Calculated properties

r²SCAN+rVV10 gives the 119Sn Mössbauer spectrum of La3SnSb (#65) a Sn Mössbauer isomer shift with respect to CaSnO3 or SnO2 of 1.90 mm/s, a Mössbauer quadrupole splitting of tin of 0.74 mm/s, an electric field gradient V_zz at Sn of 7.72 ×10²¹ V/m² and a tin electric field gradient (EFG) asymmetry parameter of 0.98.
r²SCAN gives the 119Sn Mössbauer spectrum of MgZrAgSn (#47) a Sn Mössbauer isomer shift with respect to CaSnO3 or SnO2 of 1.80 mm/s, a Mössbauer quadrupole splitting of tin of -1.85 mm/s, an electric field gradient V_zz at Sn of 22.2 ×10²¹ V/m² and a tin electric field gradient (EFG) asymmetry parameter of 0.16.
r²SCAN+rVV10 predicts that the 119Sn Mössbauer spectrum of TlYSn2Cl8 (P-1) has a Sn Mössbauer isomer shift with respect to CaSnO3 or SnO2 of 3.95 mm/s, a Mössbauer quadrupole splitting of tin of 1.19 mm/s, an electric field gradient V_zz at Sn of -14.3 ×10²¹ V/m² and a tin electric field gradient (EFG) asymmetry parameter of 0.18.
r²SCAN predicts that the 119Sn Mössbauer spectrum of BaMg2Sn2O7 (#139) has a Sn Mössbauer isomer shift with respect to CaSnO3 or SnO2 of 0.06 mm/s, a Mössbauer quadrupole splitting of tin of 0.35 mm/s, an electric field gradient V_zz at Sn of -4.17 ×10²¹ V/m² and a tin electric field gradient (EFG) asymmetry parameter of 0.00.
r²SCAN+rVV10 gives the 119Sn Mössbauer spectrum of TiSnSe4 (#10) a Sn Mössbauer isomer shift with respect to CaSnO3 or SnO2 of 1.55 mm/s, a Mössbauer quadrupole splitting of tin of -0.44 mm/s, an electric field gradient V_zz at Sn of 5.17 ×10²¹ V/m² and a tin electric field gradient (EFG) asymmetry parameter of 0.34.
r²SCAN predicts that the 119Sn Mössbauer spectrum of Sc3Rh2IrSn3 (#189) has a Sn Mössbauer isomer shift with respect to CaSnO3 or SnO2 of 1.60 mm/s, a Mössbauer quadrupole splitting of tin of -1.09 mm/s, an electric field gradient V_zz at Sn of 12.7 ×10²¹ V/m² and a tin electric field gradient (EFG) asymmetry parameter of 0.45.
r²SCAN gives the 119Sn Mössbauer spectrum of TaNb2Sn (#131) a Sn Mössbauer isomer shift with respect to CaSnO3 or SnO2 of 1.34 mm/s, a Mössbauer quadrupole splitting of tin of -0.19 mm/s, an electric field gradient V_zz at Sn of 2.31 ×10²¹ V/m² and a tin electric field gradient (EFG) asymmetry parameter of 0.10.
r²SCAN gives the 119Sn Mössbauer spectrum of K2HgSn (#63) a Sn Mössbauer isomer shift with respect to CaSnO3 or SnO2 of 2.10 mm/s, a Mössbauer quadrupole splitting of tin of 0.75 mm/s, an electric field gradient V_zz at Sn of -9.00 ×10²¹ V/m² and a tin electric field gradient (EFG) asymmetry parameter of 0.08.
r²SCAN gives the 119Sn Mössbauer spectrum of Ca3Rh9Sn3Si2 (#189) a Sn Mössbauer isomer shift with respect to CaSnO3 or SnO2 of 1.44 mm/s, a Mössbauer quadrupole splitting of tin of -0.82 mm/s, an electric field gradient V_zz at Sn of 9.82 ×10²¹ V/m² and a tin electric field gradient (EFG) asymmetry parameter of 0.12.
r²SCAN predicts that the 119Sn Mössbauer spectrum of CuSnF6 (#2) has a Sn Mössbauer isomer shift with respect to CaSnO3 or SnO2 of -0.28 mm/s, a Mössbauer quadrupole splitting of tin of 0.83 mm/s, an electric field gradient V_zz at Sn of -9.97 ×10²¹ V/m² and a tin electric field gradient (EFG) asymmetry parameter of 0.08.
r²SCAN gives the 119Sn Mössbauer spectrum of BaAgGaSn2 (I-4m2) a Sn Mössbauer isomer shift with respect to CaSnO3 or SnO2 of 1.98 mm/s, a Mössbauer quadrupole splitting of tin of 1.07 mm/s, an electric field gradient V_zz at Sn of -12.9 ×10²¹ V/m² and a tin electric field gradient (EFG) asymmetry parameter of 0.05.
r²SCAN+rVV10 predicts that the 119Sn Mössbauer spectrum of BaCa2SnBr8 (#10) has a Sn Mössbauer isomer shift with respect to CaSnO3 or SnO2 of 4.25 mm/s, a Mössbauer quadrupole splitting of tin of -0.26 mm/s, an electric field gradient V_zz at Sn of 3.07 ×10²¹ V/m² and a tin electric field gradient (EFG) asymmetry parameter of 0.28.
r²SCAN predicts that the 119Sn Mössbauer spectrum of Ti3Zn2Sn (Cmmm) has a Sn Mössbauer isomer shift with respect to CaSnO3 or SnO2 of 1.61 mm/s, a Mössbauer quadrupole splitting of tin of 1.09 mm/s, an electric field gradient V_zz at Sn of -13.0 ×10²¹ V/m² and a tin electric field gradient (EFG) asymmetry parameter of 0.26.
r²SCAN predicts that the 119Sn Mössbauer spectrum of La3In2Sn (#164) has a Sn Mössbauer isomer shift with respect to CaSnO3 or SnO2 of 2.00 mm/s, a Mössbauer quadrupole splitting of tin of -0.73 mm/s, an electric field gradient V_zz at Sn of 8.77 ×10²¹ V/m² and a tin electric field gradient (EFG) asymmetry parameter of 0.00.
r²SCAN gives the 119Sn Mössbauer spectrum of Ra2YbSnO6 (Fm-3m) a Sn Mössbauer isomer shift with respect to CaSnO3 or SnO2 of 0.16 mm/s, a Mössbauer quadrupole splitting of tin of 0.21 mm/s, an electric field gradient V_zz at Sn of -2.57 ×10²¹ V/m² and a tin electric field gradient (EFG) asymmetry parameter of 0.09.
r²SCAN predicts that the 119Sn Mössbauer spectrum of K4Zn2SnGe (Amm2) has a Sn Mössbauer isomer shift with respect to CaSnO3 or SnO2 of 1.94 mm/s, a Mössbauer quadrupole splitting of tin of 0.18 mm/s, an electric field gradient V_zz at Sn of -2.11 ×10²¹ V/m² and a tin electric field gradient (EFG) asymmetry parameter of 0.31.
r²SCAN+rVV10 predicts that the 119Sn Mössbauer spectrum of PaSnBr6 (#12) has a Sn Mössbauer isomer shift with respect to CaSnO3 or SnO2 of 4.19 mm/s, a Mössbauer quadrupole splitting of tin of -0.40 mm/s, an electric field gradient V_zz at Sn of 4.61 ×10²¹ V/m² and a tin electric field gradient (EFG) asymmetry parameter of 0.48.
r²SCAN predicts that the 119Sn Mössbauer spectrum of HfSnSb (#129) has a Sn Mössbauer isomer shift with respect to CaSnO3 or SnO2 of 1.85 mm/s, a Mössbauer quadrupole splitting of tin of 1.60 mm/s, an electric field gradient V_zz at Sn of -19.3 ×10²¹ V/m² and a tin electric field gradient (EFG) asymmetry parameter of 0.00.
r²SCAN+rVV10 predicts that the 119Sn Mössbauer spectrum of MnSnI4 (#12) has a Sn Mössbauer isomer shift with respect to CaSnO3 or SnO2 of 4.05 mm/s, a Mössbauer quadrupole splitting of tin of -0.12 mm/s, an electric field gradient V_zz at Sn of 1.34 ×10²¹ V/m² and a tin electric field gradient (EFG) asymmetry parameter of 0.61.
r²SCAN predicts that the 119Sn Mössbauer spectrum of BaZnInSn2 (#119) has a Sn Mössbauer isomer shift with respect to CaSnO3 or SnO2 of 1.98 mm/s, a Mössbauer quadrupole splitting of tin of 0.62 mm/s, an electric field gradient V_zz at Sn of 6.49 ×10²¹ V/m² and a tin electric field gradient (EFG) asymmetry parameter of 0.99.
r²SCAN predicts that the 119Sn Mössbauer spectrum of Y2ScRhGa3Sn2 (#38) has a Sn Mössbauer isomer shift with respect to CaSnO3 or SnO2 of 1.82 mm/s, a Mössbauer quadrupole splitting of tin of 1.38 mm/s, an electric field gradient V_zz at Sn of -16.6 ×10²¹ V/m² and a tin electric field gradient (EFG) asymmetry parameter of 0.07.
r²SCAN predicts that the 119Sn Mössbauer spectrum of SnMoF6 (#2) has a Sn Mössbauer isomer shift with respect to CaSnO3 or SnO2 of 4.61 mm/s, a Mössbauer quadrupole splitting of tin of 0.49 mm/s, an electric field gradient V_zz at Sn of -5.84 ×10²¹ V/m² and a tin electric field gradient (EFG) asymmetry parameter of 0.16.
r²SCAN predicts that the 119Sn Mössbauer spectrum of KPuSnF6 (#143) has a Sn Mössbauer isomer shift with respect to CaSnO3 or SnO2 of 4.15 mm/s, a Mössbauer quadrupole splitting of tin of 0.66 mm/s, an electric field gradient V_zz at Sn of -7.91 ×10²¹ V/m² and a tin electric field gradient (EFG) asymmetry parameter of 0.00.
r²SCAN predicts that the 119Sn Mössbauer spectrum of La5Sn3C (P63/mcm) has a Sn Mössbauer isomer shift with respect to CaSnO3 or SnO2 of 1.97 mm/s, a Mössbauer quadrupole splitting of tin of -1.39 mm/s, an electric field gradient V_zz at Sn of 16.4 ×10²¹ V/m² and a tin electric field gradient (EFG) asymmetry parameter of 0.41.